formula, symmetry, case, functional, result
Co2MoTi3Si2Ge, #46, -, DFT-r2SCAN, ρ 6.548 g/cc; average nearest-neighbor distance 2.416 Å; a-axis length 6.902 Å; b-axis lattice constant 10.86 Å; unit-cell parameter c 6.580 Å
CuMn5Ge2, #38, under uniaxial strain of -1% in the [010] direction, MACE-MPA-0 (machine-learned potential), volume per atom 12.4 Å³/atom
AgNiNb6, #200, -, DFT-PBEsol, compression modulus 189 GPa
ScAsO3, #160, -, PBEsol0+SOC, calculated bandgap energy 6.37 eV